Compound; Case; Functional; Remark; out-of-plane IR intensity per cell [km/mol]
α-quartz SiO₂(0001) surface with 9.7 geminal silanols/nm²; "band of the O-H stretch of hydrogen-bonded OH bonded to Si (the higher in wavenumber of 2 such; one mode per cell) at the reacting site after the step O-H* + SiMe3(NMe2) → O-SiMe3* + HNMe2, 1.4 nm² cell"; r2SCAN+rVV10; "not checked against measurements; the product may have lower forms"; 1.1
OH-terminated amorphous InGaZnO₄ (6.9 OH nm⁻²); "band of the bend of OH bonded to two Zn (mixed with the bend of OH bonded to Ga and In; the lower in wavenumber of 2 such; one mode per cell) at the reacting site before the step O-H* + O-SiH2(NEt2)* → (O)2SiH2* + HNEt2 (earlier: SiH2(NEt2)2 binds at O-H and loses NEt2 as HNEt2), 1.2 nm² cell"; r2SCAN+rVV10; "not checked against measurements; one small patch, and a learned potential made the glass"; 1.1
otherwise H-covered Si(001)-2×1; band of the antisymmetric Ge-H stretch of GeH2 bonded to two Ge (one mode per cell) at the reacting site after the step Ge2H6(g) → Ge2H5* + H* (at the two atoms of one dimer (bare Ge and bare Ge)), 2.4 nm² cell; PBEsol; "not checked against measurements; the product may have lower forms"; 7.3
Ru(0001) with no preadsorbed species; band of the symmetric Ru-C stretch of CH3 bonded to three Ru (one mode per cell) at the reacting site after the step SiMe3* → SiMe2* + Me* (earlier: SiMe3(NMe2) dissociates at its bond to NMe2), 1.0 nm² cell; r2SCAN+rVV10; "not checked against measurements; the product may have lower forms"; 0.1
amorphous Si₃N₄ surface terminated with 4.3 NH₂ and 4.3 NH groups per nm²; "band of the Si-N stretch of NH2 bonded to Si (mixed with the wag of NH2 bonded to Si; the lower in wavenumber of 2 such; one mode per cell) at the reacting site before the step N-H* + SiMe3(NMe2) → N-SiMe3* + HNMe2, 1.2 nm² cell"; r2SCAN+rVV10; "not checked against measurements; one small patch, and a learned potential made the glass"; 19
hydroxylated m-HfO₂(1̄11) surface (OH coverage: 2.3 nm⁻² terminal, 2.3 nm⁻² bridging); "band of the O-H stretch of hydrogen-bonded OH bonded to two Hf (the lower in wavenumber of 2 such; one mode per cell) at the reacting site after the step O-H* + MoOCl4 → O-MoOCl3* + HCl, 1.3 nm² cell"; PBEsol; "not checked against measurements; other bonds also changed, which the equation doesn't show; the product may have lower forms"; 140